KLiHI in P4mm, -1.5% biaxial strain in the (100) plane / DFT (PBE) (remark: doubtful) / orientationally averaged effective hole mass (harmonic average) 0.668 m_e
CaGa2P2 in P63/mmc, +2.4% biaxial strain in the (0001) plane, other dimensions held / CHGNet 0.3.0 (machine-learned potential) / strain energy per atom 8.820 meV atom⁻¹ / average in-plane stress (tensile positive) 2.739 GPa
Sb4Se3Te3 in Pmn21, -1% biaxial strain in the (010) plane / HSE06@PBE / calculated band gap Eg 0.57 eV; vs lab value: unstrained Sb2Se1.5Te1.5 (alloy): optical gap = 0.09 eV (optical properties)
VPbS2 in P63/mmc / AM05 (remark: doubtful) / electronic density of states near the Fermi level (within about 0.2 eV) 0.379 states/eV per atom
B2 HfPt in Pm-3m / r2SCAN meta-GGA (remark: without LO-TO splitting) / maximum zone-center phonon frequency (no LO-TO splitting) 102 1/cm
TiVSi4 in Amm2 / DFT (PBE) / average volume per atom 13.8 A^3/atom
In2AlAs2Sb in Imm2 / DFT (PBEsol) / average volume per atom 28.4 A^3/atom
C14 ZrMn2 / DFT (PBEsol) / total magnetic moment per atom 0.32 μB per atom
BiGaS3, sheet / TPSS / ionization potential 6.07 eV
SrScCu10 in P6/mmm / DFT (PBE) / average volume per atom 15.3 A^3/atom
AlGaO3 in R3c / DFT-LDA / lattice parameter a 4.851 Å / lattice constant c 13.09 Å / mass density 5.405 g/cm³ / mean NN distance 1.871 Å / smallest first-neighbour distance of gallium 1.902 Å / longest Ga bond length in the first coordination shell 2.072 Å
BaSc2SnO6 in R32 / DFT (PBEsol) / CBM effective mass 0.39 m_e
CoNiGeSi in Pm / DFT-LDA / electronic density of states near the Fermi level (within about 0.2 eV) 0.357 states/eV per atom
ScAl5N6 in C2/m, -1% uniaxial strain along [010] / DFT (PBEsol) / ε(0) 23.1
Rb3As5O9 in P31m, on the lattice of Cs3As5O9 / DFT (PBEsol) / CBM effective mass 0.65 m_e
delafossite ScAgO2 in R-3m / MS2 / CBM effective mass 0.59 m_e
ordered Si0.5Ge0.25Sn0.25 in P-4m2, +2.4% biaxial strain in the (001) plane / LAK / average volume per atom 26.0 A^3/atom
SnSi5 in P3m1, -1% biaxial strain in the (0001) plane / GFN1-xTB (tight binding) / strain energy per atom 2.337 meV atom⁻¹ / average in-plane stress (tensile positive) -1.567 GPa
In5AlP6 in Immm / DFT (PBE) / electronic density of states near the Fermi level (within about 0.4 eV) 0.417 states/eV per atom
MgCdSn2O6 in R3, +1.5% biaxial strain in the (10-10) plane / HSE06@PBE / calculated Eg^dir 3.306 eV
Hf2CN in C2/m, -3% uniaxial strain along [100] / DFT (PBEsol) / longest C bond length in the first coordination shell 2.296 Å / strain averaged over the two transverse directions 0.734 %
AgAl in R-3m / DFT (PBEsol) / average volume per atom 16.2 A^3/atom
K4P3Br3 in Cm, at 4.5 GPa / PBE+D4 / average volume per atom 26.8 A^3/atom
Pt2PdNiGe4 in Pm, at 1.5 GPa / WC / calculated band gap Eg 0.00 eV